Simulation summary

According to PBEsol, Pb2FeNbO6 (P4/mmm) (-0.8% uniaxial strain along [001]) has a net spin moment of 0.33 μB per atom.
According to PBE+D3(BJ), trigonal YMoSe3 (P3m1, #156) (under uniaxial strain of -1.5% in the [11-20] direction) has a net spin moment of 0.24 μB per atom.
According to PBE, orthorhombic VW2NbS8 (Pmm2, #25) (under uniaxial strain of +2% in the [100] direction) has a net spin moment of 0.12 μB per atom.
At the r2SCAN level, orthorhombic CsRbCrO3 (Cmce, #64) shows a net spin moment of 0.00 μB per atom.